Calculated properties

crystal & space group & functional & remark & K$_0$ [GPa] \\
\hline
Th4As3PTe4 & I-42m & DFT (r2SCAN) & - & 78 \\
Na$_2$LiSc$_3$N$_3$Cl$_3$ & Cm, No. 8 & PET-MAD-S 1.6 (machine-learned potential) & - & 64 \\
Cs2PbSnBrCl5 & P4/mmm & PET-OMAD-S (machine-learned potential) & - & 24 \\
Cd$_5$S$_2$Se$_2$Te & I$\bar{4}$m2, No. 119 & DFT (PBEsol) & - & 53 \\
Sr$_4$ZrTiMn$_2$O$_{12}$ & I4/mmm, No. 139 & PET-OMat-S (machine-learned potential) & not the ground state & 141 \\
BiSbSe$_3$ & R3m, No. 160 & PET-MAD-S 1.6+D3(BJ) (machine-learned potential) & - & 36 \\
PbSb2O6-type SrSb$_2$O$_6$ & - & WC & - & 98 \\
Al$_3$InGaAs$_5$ & Pm, No. 6 & PET-MAD-S 1.6+D3(BJ) (machine-learned potential) & - & 66 \\
Mg2Hg2SeS3 & Fmm2 & PET-OMat-S+D3(BJ) (machine-learned potential) & - & 55 \\
SiGe$_3$C$_4$ & P$\bar{4}$3m, No. 215 & DFT (PBEsol) & - & 195 \\
Ti$_2$Ru$_2$IrRhAl$_2$ & I4mm, No. 107 & DFT (PBEsol) & - & 231 \\
rhombohedral VNbBiTaLi4O12 & R3, no. 146 & MACE-MPA-0 (machine-learned potential) & - & 100 \\